| formula | case | functional | remark | result |
|---|---|---|---|---|
| clean molybdenum (110) surface | reaction MoCl5 → MoCl4* + Cl* at a full inhibitor layer of butanal (bound by butanal → C4H7O* + ½ H2; 5.9 per nm²), A = 1.54 nm² per cell | optB88-vdW//r²SCAN+rVV10 | not checked against measurements; the inhibitors move aside, over an unknown barrier; the top may be a constrained point on the way into the layer | transition-state energy relative to the separated reactants -0.57 eV |
| a-Ta2O5 slab with 4.7 surface OH per nm² | reaction O-H* + MoO2Cl2 → O-MoOCl2(OH)* at a full inhibitor layer of bis(dimethylamino)dimethylsilane (bound by SiMe2(NMe2)2 + H* → SiC4H12N* + C2H7N; 3.1 per nm²), less one molecule per cell,, A = 1.27 nm² per cell | rev-vdW-DF2//r²SCAN+rVV10 | not checked against measurements; one patch of a glass that a learned potential made; other bonds change too; the slab has a lower form | transition-state energy relative to the separated reactants 0.22 eV; energy barrier with respect to the adsorbed state 0.62 eV; ΔETS, inhibited minus uninhibited surface, each at its best site 1.65 eV; final-state energy with products adsorbed, relative to reactants at infinite separation -0.60 eV |
| amorphous Al2O3 with 7.2 OH per nm² | reaction O-H* + MoO2Cl2 → O-MoO2Cl* + HCl at a full inhibitor layer of bis(dimethylamino)dimethylsilane (bound by SiMe2(NMe2)2 + H* → SiC4H12N* + C2H7N; 1.8 per nm²), 1.11 nm² cell | optB88-vdW//r²SCAN+rVV10 | not checked against measurements; one patch of a glass that a learned potential made; the slab has a lower form | transition-state energy relative to the separated reactants -0.37 eV; energy barrier with respect to the adsorbed state 1.08 eV; final-state energy with products adsorbed, relative to reactants at infinite separation -0.91 eV; reaction energy from the separated reactants to the separated products -0.74 eV |
| amorphous SiO2 with 4.1 OH per nm² | reaction O-H* + HfCpCl3 → O-Hf(C5H5)Cl2* + HCl (HfCpCl3 = trichloro(cyclopentadienyl)hafnium) at a full inhibitor layer of (dimethylamino)trimethylsilane (bound by SiMe3(NMe2) + H* → SiC3H9* + C2H7N; 2.8 per nm²), 1.45 nm² cell | rev-vdW-DF2//r²SCAN+rVV10 | not checked against measurements; one patch of a glass that a learned potential made; the slab has a lower form | transition-state energy relative to the separated reactants 1.78 eV; energy barrier with respect to the adsorbed state 2.27 eV; ΔETS, inhibited minus uninhibited surface, each at its best site 2.10 eV; final-state energy with products adsorbed, relative to reactants at infinite separation 1.40 eV; reaction energy from the separated reactants to the separated products 1.13 eV |